First-principles data

When LiY2AuO2Te2 in P-4m2 is calculated with HISS (remark: without LO-TO splitting), the highest optical phonon frequency at Γ is 487 cm-1.
We ran LDA on Ag3P11 in Cm (remark: doubtful: it includes the strain energy of another functional's geometry) and found that its E_f is 0.0 eV atom⁻¹.
We ran LDA on CuInPbTe3Se in P1 and found that its E_f is -0.2 eV atom⁻¹.
When SrFe2Sb2 in P-3m1 (at the lattice parameters of SrMn2Sb2) is calculated with HSE12s (remark: doubtful: it relaxed to a cell whose proportions differ from the given one's by over 8%), the average DOS within approximately ±0.2 eV of the Fermi level is 0.262 states/eV per atom, the spin polarisation of the electronic states near the Fermi level is -38.79 % and the largest on-site spin moment is 3.671 Bohr magnetons.
When Heusler Co2MnGa is calculated with HSE12 (remark: doubtful), the cell volume per atom is 14 A^3/atom.
When NaLaGeO4 in P4/nmm (at the lattice parameters of NaLaHfO4) is calculated with HSE06, the calculated band gap E_g is 2.3 eV.
When orthorhombic ZnGeN2 (-1% [100] uniaxial strain) is calculated with PET-MAD-S 1.6 (machine-learned potential), the strain energy is 0.979 meV/atom and the uniaxial normal stress (compression negative) is -2.747 GPa.
We ran HISS on Li2BeSiTe4 in I-4 (at 6 GPa) and found that its calculated band gap E_g is 2.2 eV.